DFT results

gas-phase reaction MoO2Br → MoO2 + Br
functional: a collision-limit estimate on CCSD(T)//PBE0-D3(BJ) with Lindemann falloff
remark: not checked against measurements; a large T1 diagnostic
lg(k$_{upper}$ / s⁻¹) at 300 °C, 100 Pa of N$_2$: -21.8

gas-phase reaction Al(N(CH3)2)2(CH3) → Al(N(CH3)2)2 + CH3
functional: a collision-limit estimate on PBE0-D3(BJ) with Lindemann falloff
remark: not checked against measurements
lg(k$_{upper}$ / s⁻¹) at 300 °C, 100 Pa of N$_2$: -13.0

gas-phase reaction Al(CH3CH(CH2)CH3)2(EtCp) → Al(CH3CH(CH2)CH3)2 + EtCp
functional: a collision-limit estimate on ωB97M(2)//PBE0-D3(BJ) with Lindemann falloff
remark: not checked against measurements
lg(k$_{upper}$ / s⁻¹) at 300 °C, 100 Pa of N$_2$: -10.4

gas-phase reaction PhEt → cyclo[C(CHCH3)CHCHCHCHCH] + H, PhEt: ethylbenzene
functional: a collision-limit estimate on CCSD(T)//PBE0-D3(BJ) with Lindemann falloff
remark: not checked against measurements
lg(k$_{upper}$ / s⁻¹) at 300 °C, 100 Pa of N$_2$: -16.4